Relaxed structures from a DFT study of Mn substituting for Cu at the coincidence interface of Al-terminated θ-CuAl2(001) with N-terminated WC-type TaN(0001)

They can include metastable forms and reference structures, such as a clean host or a free molecule. Learned potentials proposed many of the starting structures, and made any amorphous part.

A periodic cell (Al70Cu34MnN60Ta45, net moment 3 μB), relaxed in r2SCAN with the first 48 atoms held:
210
Lattice="6.0007 6.0007 0 -12.0015 6.0007 0 1.5852 -1.3009 23.6396" pbc="T T T"
Al -7.888 7.92 0.048
Al -6.101 5.564 0.121
Cu -2.649 1.955 0.207
Cu -4.348 3.861 0.344
Cu -5.014 10.534 0.313
Cu 1.982 3.506 0.373
Ta 2.414 3.296 19.545
Ta -8.792 6.501 19.523
Ta 0.441 1.294 19.583
Ta -2.379 2.1 19.61
Ta -5.167 2.895 19.628
Ta -8.007 3.704 19.608
Ta -0.363 4.107 19.622
Ta 4.445 5.267 19.611
Ta -6.003 5.741 19.588
Ta 1.62 6.073 19.624
Ta -3.972 7.672 19.572
Ta -6.811 8.509 19.629
Ta -4.737 10.483 19.587
Ta -3.17 4.881 19.679
Ta -1.151 6.881 19.659
N 3.539 2.09 20.931
N -4.884 4.519 20.934
N -5.588 7.357 20.91
N 1.65 0.088 20.95
N -1.157 0.886 21.026
N -3.944 1.644 20.988
N 0.851 2.896 20.973
N -1.916 3.66 20.967
N 5.71 4.121 21.015
N 2.834 4.846 21.013
N -7.643 5.353 20.952
N 0.045 5.705 20.963
N -2.757 6.54 20.968
N -3.585 9.213 20.992
N -0.752 8.518 21.182
Al 0.135 -0.305 21.998
Al -0.708 2.571 22.012
Al -6.489 4.3 21.966
Al 3.184 6.413 22.008
Al -2.411 8.03 22.04
Al -5.239 8.851 21.987
Al 2.431 3.262 22.124
Cu -4.394 6.072 22.137
Al -8.789 6.513 22.086
Al 0.871 7.958 22.419
Cu -2.256 4.601 22.759
Al 0.235 5.35 22.809
Cu -0.271 2.607 0.224
Cu 0.586 7.7 0.602
Cu 4.344 4.401 0.694
Cu -1.955 4.688 0.665
Cu -8.518 5.188 0.705
Cu -5.373 7.994 0.721
Al -10.369 6.837 1.025
Al 2.301 5.923 1.396
Al -3.897 6.04 1.698
Al -3.255 8.954 1.653
Al -1.058 0.725 1.79
Al -1.278 6.957 2.047
Al 0.174 4.258 2.142
Al -5.946 3.81 2.229
Al -3.066 2.765 2.322
Al -7.158 6.762 2.3
Al -8.895 8.761 2.409
Al -5.95 9.91 2.418
Cu 0.836 1.922 3.072
Cu -8.091 4.645 3.122
Cu -2.091 4.867 3.126
Cu 0.867 7.615 3.138
Cu 3.93 4.878 3.192
Cu -5.056 7.715 3.153
Al -9.195 6.766 4.308
Al -1.134 2.76 4.377
Al -4.231 3.836 4.436
Al 5.945 5.808 4.426
Al -3.066 6.832 4.381
Al 2.918 6.805 4.387
Al -4.132 9.816 4.387
Al -6.076 5.696 4.486
Al -0.065 5.72 4.54
Al -7.234 8.69 4.512
Al -1.161 8.695 4.466
Al 1.831 3.863 4.587
Cu -8.176 4.818 5.525
Cu -2.138 4.791 5.523
Cu -5.113 7.796 5.526
Cu 0.874 1.786 5.642
Cu 3.908 4.831 5.664
Cu 0.862 7.751 5.655
Al -3.084 2.795 6.579
Al -1.19 0.88 6.746
Al -4.182 5.713 6.663
Al -10.216 5.794 6.728
Al -3.099 8.763 6.726
Al -6.156 9.789 6.732
Al -0.099 3.731 6.823
Al -6.19 3.837 6.758
Al 1.915 5.674 6.826
Al -1.214 6.77 6.807
Al -7.195 6.875 6.758
Al 2.909 2.814 6.917
Cu -8.262 4.77 7.949
Cu -5.048 7.792 7.941
Cu -2.088 4.695 7.997
Al 0.945 7.769 8.215
Cu -4.365 4.054 8.649
Al 4.13 5.13 8.81
Al 0.451 1.445 8.908
Al -2.313 2.211 9.004
Mn -7.11 8.6 8.99
Al -5.028 10.55 8.954
Al -6.157 5.796 9.066
Al -3.334 6.47 9.096
Al -8.92 6.791 9.057
Cu -6.761 3.236 9.197
Cu 2.337 3.26 9.302
Cu -0.205 3.912 9.325
Cu 1.758 5.831 9.318
Cu -0.885 6.569 9.321
Cu -3.249 8.934 9.282
Al 4.018 3.666 11.226
Al -9.189 4.877 11.17
Al 5.981 5.728 11.207
Al -7.197 6.931 11.235
Al -2.238 7.972 11.21
Al -5.185 8.894 11.17
Al 2.004 1.694 11.286
Al -0.838 2.547 11.297
Al -6.313 4.102 11.338
Al 1.234 4.463 11.279
Al -1.523 5.197 11.258
Al 3.158 6.546 11.257
Al 0.506 7.234 11.252
Al -4.388 6.021 11.365
N -1.189 0.89 12.305
N 2.848 4.865 12.346
N -7.601 5.284 12.295
N -10.394 6.079 12.322
N -5.567 7.311 12.299
N -0.748 8.462 12.342
N -3.575 9.286 12.328
N -6.376 10.098 12.307
N 0.831 2.866 12.367
N -1.919 3.707 12.406
N -4.829 4.535 12.414
N 0.044 5.666 12.389
N -2.749 6.47 12.353
N 2.006 7.624 12.391
N -8.38 8.078 12.353
Ta 0.414 1.283 13.806
Ta -2.397 2.103 13.773
Ta -5.157 2.885 13.78
Ta 2.432 3.279 13.814
Ta -0.366 4.083 13.834
Ta -3.173 4.869 13.785
Ta 4.423 5.291 13.798
Ta -5.988 5.698 13.809
Ta 1.631 6.075 13.825
Ta -8.783 6.479 13.792
Ta -1.166 6.879 13.825
Ta -3.969 7.695 13.794
Ta -6.772 8.493 13.792
Ta -1.981 9.683 13.79
Ta -4.779 10.488 13.784
N 1.618 0.084 15.227
N -1.186 0.893 15.237
N -3.979 1.692 15.242
N 3.627 2.087 15.229
N 0.823 2.882 15.247
N -1.982 3.691 15.246
N 5.625 4.091 15.229
N -4.779 4.492 15.236
N 2.832 4.888 15.246
N -7.585 5.284 15.232
N -2.776 6.485 15.246
N -5.574 7.299 15.234
N -0.772 8.491 15.243
N -3.576 9.29 15.228
N 0.021 5.694 15.268
Ta 0.42 1.286 16.689
Ta -2.377 2.09 16.703
Ta -5.175 2.89 16.709
Ta 2.427 3.29 16.688
Ta -7.969 3.682 16.696
Ta -0.378 4.09 16.716
Ta -3.175 4.888 16.718
Ta 4.429 5.291 16.698
Ta -5.973 5.689 16.695
Ta 1.627 6.093 16.714
Ta -8.775 6.485 16.674
Ta -1.172 6.89 16.722
Ta -3.97 7.682 16.693
Ta -6.772 8.491 16.692
Ta -4.774 10.485 16.687
N 1.614 0.092 18.101
N -1.178 0.89 18.124
N -3.979 1.699 18.145
N 3.623 2.099 18.098
N 0.819 2.888 18.113
N 5.627 4.092 18.128
N 2.834 4.897 18.125
N -7.581 5.292 18.111
N -5.59 7.306 18.112
N -0.773 8.498 18.148
N -3.571 9.289 18.115
N -1.984 3.696 18.152
N -4.779 4.496 18.151
N 0.024 5.699 18.15
N -2.766 6.476 18.152

A periodic cell (Al70Cu34MnN60Ta45, net moment 3.3 μB), relaxed in r2SCAN with the first 48 atoms held:
210
Lattice="6.0007 6.0007 0 -12.0015 6.0007 0 1.5852 -1.3009 23.6396" pbc="T T T"
Al -7.888 7.92 0.048
Al -6.101 5.564 0.121
Cu -2.649 1.955 0.207
Cu -4.348 3.861 0.344
Cu -5.014 10.534 0.313
Cu 1.982 3.506 0.373
Ta 2.414 3.296 19.545
Ta -8.792 6.501 19.523
Ta 0.441 1.294 19.583
Ta -2.379 2.1 19.61
Ta -5.167 2.895 19.628
Ta -8.007 3.704 19.608
Ta -0.363 4.107 19.622
Ta 4.445 5.267 19.611
Ta -6.003 5.741 19.588
Ta 1.62 6.073 19.624
Ta -3.972 7.672 19.572
Ta -6.811 8.509 19.629
Ta -4.737 10.483 19.587
Ta -3.17 4.881 19.679
Ta -1.151 6.881 19.659
N 3.539 2.09 20.931
N -4.884 4.519 20.934
N -5.588 7.357 20.91
N 1.65 0.088 20.95
N -1.157 0.886 21.026
N -3.944 1.644 20.988
N 0.851 2.896 20.973
N -1.916 3.66 20.967
N 5.71 4.121 21.015
N 2.834 4.846 21.013
N -7.643 5.353 20.952
N 0.045 5.705 20.963
N -2.757 6.54 20.968
N -3.585 9.213 20.992
N -0.752 8.518 21.182
Al 0.135 -0.305 21.998
Al -0.708 2.571 22.012
Al -6.489 4.3 21.966
Al 3.184 6.413 22.008
Al -2.411 8.03 22.04
Al -5.239 8.851 21.987
Al 2.431 3.262 22.124
Cu -4.394 6.072 22.137
Al -8.789 6.513 22.086
Al 0.871 7.958 22.419
Cu -2.256 4.601 22.759
Al 0.235 5.35 22.809
Cu -0.264 2.604 0.246
Cu 0.579 7.694 0.609
Cu 4.334 4.391 0.681
Cu -1.968 4.686 0.668
Cu -8.519 5.156 0.697
Cu -5.39 7.976 0.738
Al -10.356 6.825 1.002
Al 2.295 5.92 1.373
Al -1.065 0.695 1.745
Al -3.919 6.026 1.714
Al -3.273 8.928 1.654
Al 0.152 4.289 2.131
Al -1.306 6.942 2.051
Al -5.966 3.774 2.223
Al -3.112 2.729 2.324
Al -7.178 6.731 2.3
Al -8.896 8.741 2.398
Al -5.985 9.871 2.409
Cu 0.793 1.928 2.995
Cu -8.114 4.613 3.112
Cu -2.134 4.842 3.129
Cu 3.904 4.869 3.166
Cu 0.837 7.57 3.156
Cu -5.091 7.695 3.182
Al -9.252 6.723 4.244
Al -1.18 2.737 4.35
Al -4.262 3.795 4.446
Al 5.904 5.776 4.381
Al -3.1 6.801 4.4
Al 2.883 6.761 4.421
Al -4.16 9.79 4.386
Al 1.774 3.858 4.503
Al -6.097 5.655 4.48
Al -7.268 8.652 4.538
Al -1.191 8.658 4.468
Al -0.11 5.691 4.565
Cu 0.804 1.745 5.54
Cu -8.201 4.781 5.513
Cu -2.17 4.757 5.529
Cu 3.884 4.773 5.634
Cu -5.144 7.775 5.558
Cu 0.834 7.701 5.67
Al -3.097 2.751 6.572
Al -1.201 0.83 6.727
Al 2.828 2.666 6.697
Al -4.223 5.691 6.679
Al -10.236 5.792 6.667
Al -3.143 8.77 6.744
Al -0.112 3.65 6.836
Al -6.224 3.809 6.754
Al -1.268 6.744 6.816
Al -7.184 6.811 6.757
Al -6.202 9.784 6.789
Al 1.937 5.522 6.911
Cu -2.131 4.662 7.995
Cu -8.292 4.804 7.965
Cu -5.109 7.808 7.987
Al 0.914 7.729 8.181
Cu -4.401 4.019 8.639
Al 0.435 1.439 8.939
Al 4.295 5.252 8.942
Al -4.905 10.587 8.948
Al -2.375 2.188 9.018
Al -8.856 6.916 8.998
Mn 2.311 3.401 9.091
Al -6.167 5.755 9.077
Al -3.369 6.448 9.095
Cu -6.766 3.215 9.199
Cu -7.02 8.764 9.162
Cu -0.25 3.91 9.331
Cu -0.914 6.561 9.319
Cu -3.216 8.9 9.272
Cu 1.869 5.923 9.363
Al 3.988 3.697 11.232
Al -9.171 4.882 11.163
Al 5.993 5.741 11.207
Al -7.188 6.923 11.229
Al 0.526 7.24 11.243
Al -2.226 7.972 11.214
Al -5.157 8.91 11.166
Al 2.007 1.737 11.257
Al -0.82 2.551 11.302
Al -6.303 4.098 11.337
Al 1.25 4.472 11.27
Al -1.523 5.204 11.267
Al 3.179 6.546 11.306
Al -4.384 6.023 11.369
N -1.177 0.903 12.323
N -7.595 5.284 12.297
N -10.376 6.094 12.302
N -5.562 7.322 12.283
N -8.366 8.088 12.335
N -0.739 8.465 12.343
N -3.563 9.291 12.326
N -6.369 10.103 12.294
N 0.837 2.88 12.378
N -1.911 3.71 12.409
N -4.824 4.539 12.416
N 2.851 4.879 12.376
N 0.054 5.672 12.386
N -2.744 6.475 12.353
N 2.012 7.633 12.406
Ta 0.425 1.291 13.806
Ta -2.389 2.112 13.782
Ta -5.151 2.89 13.784
Ta 2.439 3.286 13.818
Ta -0.359 4.09 13.836
Ta -3.168 4.875 13.787
Ta 4.433 5.297 13.805
Ta -5.984 5.704 13.807
Ta 1.636 6.082 13.834
Ta -8.777 6.487 13.784
Ta -1.16 6.884 13.825
Ta -3.963 7.7 13.792
Ta -6.764 8.501 13.785
Ta -1.975 9.687 13.792
Ta -4.771 10.496 13.777
N 1.625 0.089 15.224
N -1.179 0.898 15.24
N -3.974 1.697 15.248
N 3.634 2.092 15.225
N 0.829 2.887 15.249
N -1.977 3.697 15.249
N 5.632 4.095 15.227
N -4.775 4.497 15.237
N -7.58 5.288 15.23
N -2.772 6.49 15.246
N -5.57 7.304 15.231
N -0.768 8.496 15.244
N -3.572 9.294 15.227
N 2.838 4.894 15.25
N 0.025 5.699 15.271
Ta 0.425 1.289 16.69
Ta -2.373 2.094 16.706
Ta -5.172 2.894 16.711
Ta 2.431 3.293 16.689
Ta -7.966 3.685 16.696
Ta -0.374 4.094 16.717
Ta -3.173 4.891 16.718
Ta 4.434 5.294 16.701
Ta -5.97 5.692 16.695
Ta 1.63 6.096 16.718
Ta -8.772 6.488 16.671
Ta -1.169 6.893 16.723
Ta -3.967 7.686 16.693
Ta -6.768 8.494 16.691
Ta -4.77 10.488 16.685
N 1.616 0.093 18.1
N -1.175 0.891 18.125
N -3.977 1.701 18.147
N 3.625 2.1 18.098
N 0.821 2.89 18.113
N 5.63 4.094 18.127
N 2.837 4.899 18.126
N -7.579 5.293 18.11
N -5.588 7.308 18.111
N -0.772 8.5 18.148
N -3.57 9.29 18.115
N -1.982 3.698 18.153
N -4.777 4.498 18.151
N 0.025 5.701 18.151
N -2.765 6.478 18.152

A periodic cell (Al70Cu34MnN60Ta45, net moment 3 μB), relaxed in r2SCAN with the first 48 atoms held:
210
Lattice="6.0007 6.0007 0 -12.0015 6.0007 0 1.5852 -1.3009 23.6396" pbc="T T T"
Al -7.888 7.92 0.048
Al -6.101 5.564 0.121
Cu -2.649 1.955 0.207
Cu -4.348 3.861 0.344
Cu -5.014 10.534 0.313
Cu 1.982 3.506 0.373
Ta 2.414 3.296 19.545
Ta -8.792 6.501 19.523
Ta 0.441 1.294 19.583
Ta -2.379 2.1 19.61
Ta -5.167 2.895 19.628
Ta -8.007 3.704 19.608
Ta -0.363 4.107 19.622
Ta 4.445 5.267 19.611
Ta -6.003 5.741 19.588
Ta 1.62 6.073 19.624
Ta -3.972 7.672 19.572
Ta -6.811 8.509 19.629
Ta -4.737 10.483 19.587
Ta -3.17 4.881 19.679
Ta -1.151 6.881 19.659
N 3.539 2.09 20.931
N -4.884 4.519 20.934
N -5.588 7.357 20.91
N 1.65 0.088 20.95
N -1.157 0.886 21.026
N -3.944 1.644 20.988
N 0.851 2.896 20.973
N -1.916 3.66 20.967
N 5.71 4.121 21.015
N 2.834 4.846 21.013
N -7.643 5.353 20.952
N 0.045 5.705 20.963
N -2.757 6.54 20.968
N -3.585 9.213 20.992
N -0.752 8.518 21.182
Al 0.135 -0.305 21.998
Al -0.708 2.571 22.012
Al -6.489 4.3 21.966
Al 3.184 6.413 22.008
Al -2.411 8.03 22.04
Al -5.239 8.851 21.987
Al 2.431 3.262 22.124
Cu -4.394 6.072 22.137
Al -8.789 6.513 22.086
Al 0.871 7.958 22.419
Cu -2.256 4.601 22.759
Al 0.235 5.35 22.809
Cu -0.27 2.604 0.24
Cu 0.577 7.697 0.596
Cu 4.343 4.395 0.7
Cu -1.963 4.691 0.668
Cu -8.522 5.172 0.699
Cu -5.382 7.983 0.74
Al -10.366 6.829 1.019
Al 2.304 5.921 1.385
Al -3.907 6.038 1.71
Al -3.263 8.938 1.66
Al -1.067 0.715 1.782
Al -1.294 6.956 2.047
Al 0.164 4.284 2.13
Al -5.949 3.79 2.227
Al -3.083 2.758 2.322
Al -7.162 6.743 2.304
Al -8.886 8.752 2.411
Al -5.964 9.886 2.426
Cu 0.818 1.932 3.038
Cu -8.102 4.624 3.113
Cu -2.113 4.865 3.133
Cu 0.865 7.57 3.119
Cu 3.926 4.866 3.202
Cu -5.075 7.703 3.188
Al -9.23 6.721 4.247
Al -1.155 2.758 4.358
Al -4.242 3.826 4.444
Al 5.931 5.787 4.415
Al -3.08 6.826 4.409
Al 2.918 6.779 4.4
Al -1.165 8.679 4.448
Al -4.131 9.79 4.405
Al -6.09 5.672 4.499
Al 1.804 3.863 4.561
Al -0.093 5.718 4.552
Al -7.258 8.664 4.555
Cu -8.187 4.792 5.53
Cu -2.15 4.792 5.536
Cu 0.84 1.774 5.59
Cu 0.873 7.727 5.632
Cu -5.119 7.788 5.562
Cu 3.903 4.785 5.684
Al -3.07 2.769 6.563
Al -6.19 3.805 6.733
Al -4.202 5.69 6.708
Al -10.207 5.822 6.68
Al -1.174 0.844 6.75
Al -0.142 3.704 6.814
Al 1.902 5.599 6.829
Al -7.223 6.846 6.76
Al -1.227 6.81 6.834
Al -3.118 8.77 6.814
Al -6.162 9.767 6.8
Al 2.82 2.763 6.88
Cu -2.138 4.674 7.998
Cu -8.314 4.814 7.985
Cu -5.128 7.729 7.958
Al 1.005 7.706 8.181
Cu -4.408 3.985 8.67
Al 4.185 5.125 8.832
Al 0.496 1.54 8.897
Al -5.01 10.741 8.949
Al -2.299 2.182 8.992
Al -8.847 6.913 9.023
Al -6.178 5.695 9.052
Al -3.281 6.53 9.085
Mn -0.984 8.978 9.083
Cu -6.979 8.699 9.175
Cu 2.367 3.289 9.286
Cu -0.226 3.931 9.317
Cu 1.827 5.803 9.317
Cu -0.809 6.436 9.314
Cu -3.463 8.983 9.35
Al 3.999 3.686 11.228
Al -9.156 4.874 11.153
Al 5.979 5.758 11.211
Al -7.185 6.907 11.23
Al 0.51 7.261 11.238
Al -5.194 8.912 11.191
Al 2.005 1.709 11.276
Al -0.828 2.549 11.289
Al -6.305 4.063 11.286
Al 1.233 4.476 11.271
Al -1.541 5.201 11.276
Al -4.392 6.015 11.337
Al 3.159 6.551 11.264
Al -2.274 8.031 11.25
N -1.188 0.899 12.307
N -7.595 5.281 12.297
N -10.381 6.084 12.305
N -2.75 6.479 12.34
N -5.567 7.314 12.283
N -8.37 8.084 12.335
N -3.569 9.289 12.341
N -6.373 10.105 12.292
N 0.834 2.877 12.365
N -1.916 3.705 12.402
N -4.836 4.535 12.402
N 2.847 4.874 12.353
N 0.044 5.677 12.381
N 2.007 7.629 12.393
N -0.75 8.464 12.374
Ta 0.419 1.289 13.803
Ta -2.395 2.108 13.773
Ta -5.156 2.889 13.781
Ta 2.434 3.285 13.812
Ta -0.365 4.088 13.831
Ta -3.175 4.873 13.779
Ta 4.427 5.295 13.797
Ta -5.987 5.699 13.8
Ta 1.631 6.081 13.825
Ta -8.78 6.485 13.785
Ta -1.165 6.884 13.826
Ta -3.969 7.695 13.794
Ta -6.771 8.497 13.787
Ta -1.976 9.687 13.797
Ta -4.774 10.493 13.779
N 1.62 0.088 15.223
N -1.183 0.896 15.235
N -3.977 1.696 15.242
N 3.63 2.091 15.224
N 0.825 2.886 15.245
N -1.981 3.695 15.244
N 5.627 4.095 15.226
N -4.778 4.495 15.234
N 2.834 4.892 15.244
N -7.582 5.288 15.23
N -2.776 6.488 15.245
N -5.574 7.3 15.23
N -0.771 8.494 15.247
N -3.575 9.292 15.229
N 0.022 5.697 15.268
Ta 0.422 1.289 16.688
Ta -2.376 2.092 16.702
Ta -5.174 2.893 16.71
Ta 2.428 3.292 16.687
Ta -7.968 3.684 16.697
Ta -0.377 4.093 16.715
Ta -3.175 4.89 16.716
Ta 4.431 5.293 16.698
Ta -5.972 5.691 16.693
Ta 1.628 6.095 16.714
Ta -8.774 6.487 16.671
Ta -1.171 6.891 16.723
Ta -3.97 7.684 16.692
Ta -6.771 8.493 16.69
Ta -4.773 10.487 16.685
N 1.615 0.093 18.1
N -1.177 0.891 18.123
N -3.978 1.7 18.145
N 3.624 2.1 18.097
N 0.82 2.889 18.112
N 5.628 4.094 18.126
N 2.835 4.898 18.125
N -7.58 5.293 18.11
N 0.024 5.7 18.15
N -5.59 7.307 18.111
N -0.773 8.499 18.148
N -3.572 9.29 18.115
N -1.983 3.697 18.151
N -4.778 4.497 18.15
N -2.766 6.477 18.151

A periodic cell (Al70Cu34MnN60Ta45, net moment 3.6 μB), relaxed in r2SCAN with the first 48 atoms held:
210
Lattice="6.0007 6.0007 0 -12.0015 6.0007 0 1.5852 -1.3009 23.6396" pbc="T T T"
Al -7.888 7.92 0.048
Al -6.101 5.564 0.121
Cu -2.649 1.955 0.207
Cu -4.348 3.861 0.344
Cu -5.014 10.534 0.313
Cu 1.982 3.506 0.373
Ta 2.414 3.296 19.545
Ta -8.792 6.501 19.523
Ta 0.441 1.294 19.583
Ta -2.379 2.1 19.61
Ta -5.167 2.895 19.628
Ta -8.007 3.704 19.608
Ta -0.363 4.107 19.622
Ta 4.445 5.267 19.611
Ta -6.003 5.741 19.588
Ta 1.62 6.073 19.624
Ta -3.972 7.672 19.572
Ta -6.811 8.509 19.629
Ta -4.737 10.483 19.587
Ta -3.17 4.881 19.679
Ta -1.151 6.881 19.659
N 3.539 2.09 20.931
N -4.884 4.519 20.934
N -5.588 7.357 20.91
N 1.65 0.088 20.95
N -1.157 0.886 21.026
N -3.944 1.644 20.988
N 0.851 2.896 20.973
N -1.916 3.66 20.967
N 5.71 4.121 21.015
N 2.834 4.846 21.013
N -7.643 5.353 20.952
N 0.045 5.705 20.963
N -2.757 6.54 20.968
N -3.585 9.213 20.992
N -0.752 8.518 21.182
Al 0.135 -0.305 21.998
Al -0.708 2.571 22.012
Al -6.489 4.3 21.966
Al 3.184 6.413 22.008
Al -2.411 8.03 22.04
Al -5.239 8.851 21.987
Al 2.431 3.262 22.124
Cu -4.394 6.072 22.137
Al -8.789 6.513 22.086
Al 0.871 7.958 22.419
Cu -2.256 4.601 22.759
Al 0.235 5.35 22.809
Cu -0.27 2.605 0.238
Cu 0.579 7.7 0.605
Cu 4.337 4.397 0.697
Cu -1.968 4.695 0.665
Cu -8.52 5.173 0.705
Cu -5.39 7.991 0.738
Al -10.369 6.831 1.025
Al 2.295 5.925 1.389
Al -3.914 6.047 1.709
Al -3.272 8.946 1.663
Al -1.069 0.714 1.777
Al 0.155 4.283 2.13
Al -1.299 6.966 2.051
Al -5.967 3.805 2.225
Al -3.086 2.755 2.323
Al -7.168 6.745 2.304
Al -8.899 8.756 2.415
Al -5.969 9.905 2.425
Cu 0.804 1.937 3.043
Cu -8.109 4.632 3.126
Cu -2.121 4.871 3.126
Cu 0.846 7.617 3.146
Cu 3.91 4.878 3.2
Cu -5.083 7.717 3.18
Al -9.239 6.735 4.261
Al -1.173 2.766 4.367
Al -4.248 3.832 4.436
Al 5.913 5.802 4.423
Al -3.098 6.829 4.41
Al 2.889 6.798 4.411
Al -4.147 9.805 4.402
Al -6.091 5.684 4.493
Al -0.099 5.734 4.542
Al -7.274 8.69 4.548
Al -1.178 8.695 4.486
Al 1.791 3.875 4.563
Cu -8.191 4.802 5.532
Cu -2.164 4.795 5.528
Cu 0.822 1.788 5.599
Cu -5.143 7.799 5.558
Cu 3.877 4.815 5.682
Cu 0.842 7.755 5.666
Al -3.129 2.827 6.61
Al -1.22 0.882 6.746
Al -4.218 5.704 6.715
Al -10.218 5.834 6.695
Al -7.246 6.888 6.726
Al -0.14 3.736 6.807
Al -6.179 3.853 6.799
Al 1.885 5.653 6.844
Al -1.227 6.779 6.815
Al -3.117 8.773 6.77
Al -6.181 9.814 6.773
Al 2.809 2.789 6.883
Cu -2.13 4.706 8
Cu -8.287 4.814 7.962
Cu -5.098 7.842 7.968
Al 0.948 7.786 8.222
Al 4.157 5.154 8.845
Al 0.47 1.515 8.893
Al -4.995 10.66 8.946
Al -2.317 2.184 9.001
Mn -4.382 4.149 9.025
Al -6.254 5.877 9.028
Al -8.876 6.897 9.019
Al -3.272 6.584 9.062
Cu -7.017 8.704 9.159
Cu -0.833 9.197 9.198
Cu 2.367 3.291 9.289
Cu -0.223 3.939 9.315
Cu 1.776 5.84 9.323
Cu -0.843 6.527 9.317
Cu -3.299 9.002 9.328
Al 4.005 3.697 11.229
Al -9.171 4.875 11.166
Al 5.976 5.747 11.2
Al -7.201 6.93 11.248
Al 0.521 7.238 11.248
Al -2.235 7.989 11.216
Al -5.162 8.902 11.167
Al 1.998 1.708 11.273
Al -0.83 2.552 11.29
Al -6.292 4.084 11.323
Al 1.234 4.471 11.273
Al -1.526 5.198 11.257
Al -4.364 5.996 11.333
Al 3.166 6.545 11.266
N -1.183 0.897 12.312
N -7.589 5.278 12.282
N -10.381 6.083 12.306
N -2.747 6.471 12.339
N -5.555 7.306 12.263
N -8.371 8.087 12.333
N -0.743 8.462 12.342
N -3.566 9.288 12.338
N -6.368 10.099 12.291
N 0.836 2.873 12.366
N -1.913 3.707 12.407
N -4.824 4.535 12.424
N 2.849 4.872 12.354
N 0.048 5.67 12.391
N 2.012 7.626 12.398
Ta 0.42 1.287 13.804
Ta -2.391 2.106 13.775
Ta -5.152 2.886 13.782
Ta 2.437 3.283 13.812
Ta -0.362 4.085 13.834
Ta -3.17 4.87 13.784
Ta 4.43 5.294 13.798
Ta -5.982 5.699 13.803
Ta 1.635 6.078 13.829
Ta -8.778 6.483 13.785
Ta -1.163 6.88 13.823
Ta -3.965 7.694 13.788
Ta -6.766 8.496 13.784
Ta -1.975 9.684 13.791
Ta -4.773 10.491 13.777
N 1.623 0.086 15.222
N -1.181 0.894 15.236
N -3.975 1.694 15.244
N 3.633 2.089 15.222
N 0.828 2.884 15.246
N -1.978 3.693 15.247
N 5.63 4.092 15.224
N -4.776 4.494 15.237
N 2.836 4.89 15.245
N -7.58 5.286 15.228
N -2.774 6.487 15.244
N -5.571 7.299 15.228
N -0.769 8.492 15.242
N -3.573 9.291 15.225
N 0.024 5.696 15.268
Ta 0.423 1.287 16.689
Ta -2.374 2.091 16.703
Ta -5.173 2.892 16.71
Ta 2.43 3.291 16.687
Ta -7.967 3.683 16.695
Ta -0.375 4.091 16.716
Ta -3.173 4.889 16.717
Ta 4.433 5.291 16.698
Ta -5.971 5.69 16.693
Ta 1.63 6.094 16.715
Ta -8.772 6.486 16.671
Ta -1.17 6.891 16.722
Ta -3.968 7.684 16.691
Ta -6.769 8.492 16.689
Ta -4.771 10.486 16.684
N 1.616 0.092 18.099
N -1.176 0.89 18.123
N -3.978 1.699 18.145
N 3.625 2.099 18.096
N 0.821 2.889 18.112
N 5.629 4.093 18.126
N 2.836 4.897 18.125
N -7.579 5.292 18.109
N 0.025 5.7 18.15
N -5.589 7.307 18.11
N -0.772 8.498 18.147
N -3.57 9.289 18.114
N -1.982 3.696 18.152
N -4.777 4.496 18.15
N -2.765 6.477 18.151
